DFT results

## Cu₂HgGeSe₂Te₂ [Fmm2, No. 42]
HISS results
remark: doubtful
calculated minimum direct band gap: 0.619 eV

## KPH2 [Imm2]
DD-RSH-CAM results
calculated minimum direct band gap: 4.119 eV

## Ga3AlAs2Sb2 [Pmm2], on the lattice of Ga3AlP2Sb2
GGA-PBEsol results
calculated minimum direct band gap: 0.260 eV

## SrBi₂In₂O₇ [R32, No. 155]
HSE results
calculated minimum direct band gap: 4.282 eV

## V₂W₂O₁₁ [R3̄m, No. 166]
HSE06+D3 results
calculated minimum direct band gap: 1.822 eV

## Rb2H2Se [C2/c]
HSE results
calculated minimum direct band gap: 4.219 eV

## Hf₂Sn₃S₁₀ [P3̄m1, No. 164], +5.4% shear strain between [11-20] and [0001]
rVV10 results
calculated minimum direct band gap: 1.439 eV

## Cs₂KInBr₄ [P2/m, No. 10], at 3 GPa
LDA results
calculated minimum direct band gap: 2.780 eV

## Al₂O₃ [Cmc2₁, No. 36]
HSE results
calculated minimum direct band gap: 5.998 eV
expt.: Al2O3 (α, corundum, R-3c): band gap = 8.75 eV

## Be₃Cd₂Zn₂S₇ [R3m, No. 160]
r2SCAN+D4 results
calculated minimum direct band gap: 2.251 eV

## InPO2S2 [P1]
MS2 results
calculated minimum direct band gap: 3.335 eV

## ScCu₂YO₄ [P3̄m1, No. 164], on the lattice of ScCu2InO4
HSE results
calculated minimum direct band gap: 3.781 eV